monoclinic Pb3Sn3S2Se4 in C2, +1% biaxial strain in the (010) plane, other dimensions held by r²SCAN => mean nearest-neighbour distance 2.864 Å, shortest bond length from S to its first coordination sphere 2.726 Å, longest S–X distance (X = first-shell neighbor) 3.279 Å
WRu2Ni in P4/mmm, -2% uniaxial strain along [001] by MACE-MPA-0 (machine-learned potential) => strain energy Es 3.926 meV per atom, applied uniaxial stress (σ > 0 for tension) -4.716 GPa